DFT results

r²SCAN+U+rVV10 gives Br$_{8}$Mn$_{3}$ [No. 15] a theoretical density of 4.43 g/cm³, an energy above the lowest-energy combination of other phases of 64 meV/atom and a total density of states (TDOS) at E$_{F}$ of 0.41 per eV per atom. r²SCAN gives Ba3CaGeN4 [P1] a theoretical density of 5.10 g/cm³ and a cohesive energy of 4.22 eV/atom.